Simulation summary

| formula | space group | system | theory | remark | result |
|---|---|---|---|---|---|
| α-cristobalite SiO2(101) with 4.9 single silanols per nm² | - | Al atom (bonded to 2 C and 2 Cl) of intact adsorbed [AlMe2Cl]2, coverage 0.61 per nm² | HSE06 ΔSCF on r²SCAN+rVV10 geometries | its lab check passed, but had no case like this; partly dissociated, with a bond stretched by over 18%; its calibration, in a metal, may not carry over | core-level Al 2p3/2 binding energy (from the vacuum level of the adsorbate-free surface, calibrated to one measured line) 79.19 eV |
| Zr(OH)3–OZr(OH)3 + H3O⁺(aq) (Zr–O acid hydrolysis, ZrO2 cluster model) | - | no further explicit waters, etchant at 1 mol/L, hydrolysis | ωB97M-V/SMD//B3LYP-D4 | this method missed its lab check; includes the metal's uptake of water; the metal may hold too few waters; with so few waters the separated reactants lie too high, so the etchant seems too reactive; forms with a further bridge, which can be much lower, were left out | electronic energy of the reactant complex relative to the separated reactants -135.0 kJ/mol; electronic energy of the transition state relative to the separated reactants (Zr-O breaks) -67.6 kJ/mol; electronic energy of the product complex relative to the separated reactants -72.2 kJ/mol |
| gaseous Co(C2Me2)(CO)2(NO) | - | name: (2-butyne)dicarbonyl(nitrosyl)cobalt | B2GP-PLYP-D3(BJ)//ωB97X-D3(BJ) | not checked against measurements | adiabatic ionization energy 7.14 eV; adiabatic electron affinity 1.05 eV |
| wurtzite AlN | P63mc | Mg on Al's site next to Zr on Al's site, charge -1, spin 1/2, about Cs symmetry, nucleus: N with 3 Al at 1.84 to 1.88 Å and 1 Zr at 2.13 Å, 2.13 Å from the atom with the most spin, mean of 2 alike | r²SCAN on HSE06 geometries | in a test radical the isotropic part was over 25% off the all-electron value | isotropic ¹⁴N hyperfine coupling a 0.82 MHz; axial ¹⁴N hyperfine coupling b (A∥ = a + 2b) 1.67 MHz |